According to LAK on r2SCAN geometries, a Ga atom (with a share of the trapped electrons; neighbours O at 1.84, 1.84 and 2.00 Å; nearest metal Ga at 2.42 Å; 3.32 Å from the defect) at interstitial H (charge -1; as a hydroxyl; nearest metals Zn at 2.5 Å, Ga at 2.7 Å, In at 2.9 Å, Ga at 3.3 Å and Ga at 3.6 Å) in low-density a-InGaZnO4 (ρ = 5.24 g/cm³) (remark: such values missed their lab check; a learned potential made the glass; metals trap two of the electrons, and in HSE06 such forms are almost never as stable as charge +1; includes a lasting rearrangement of the glass) has a ⁷¹Ga NMR quadrupolar coupling parameter C_Q of 26.5 MHz and an EFG asymmetry parameter η of 0.37. At the LAK on r2SCAN geometries level, a Ga atom (bonded to 4 O at 1.84 to 1.95 Å) in amorphous In-Ga-Zn oxide (In:Ga:Zn = 1:3:2) (defect-free, quenched sample 3) (remark: such values missed their lab check; a learned potential made the glass) shows a ⁷¹Ga NMR quadrupolar coupling parameter C_Q of 18.8 MHz. According to LAK on r2SCAN geometries, a Ga atom (bonded to 5 O; 3.76 Å from the defect) at interstitial H (charge -1; as H on metal; nearest metals Ga at 1.6 Å, Ga at 2.5 Å, Ga at 2.6 Å, Ga at 2.8 Å and Ga at 3.7 Å) in amorphous Ga2O3 (a-Ga2O3) (remark: such values missed their lab check; a learned potential made the glass; usually not the lowest form at this charge; includes a lasting rearrangement of the glass) has a ⁷¹Ga NMR quadrupolar coupling parameter C_Q of 8.4 MHz. According to HSE06 on r2SCAN geometries, a Ga atom (bonded to 4 O; 3.18 Å from the defect) at interstitial H (charge -1; as H on metal; nearest metals Ga at 1.5 Å, Ga at 2.5 Å, In at 2.5 Å, Ga at 3.0 Å and Ga at 3.2 Å) in amorphous In-Ga oxide (In:Ga = 1:5) (remark: such values missed their lab check; a learned potential made the glass; usually not the lowest form at this charge; includes a lasting rearrangement of the glass; the sign means little, as η is near 1) has a ⁷¹Ga NMR quadrupolar coupling parameter C_Q of 13.6 MHz.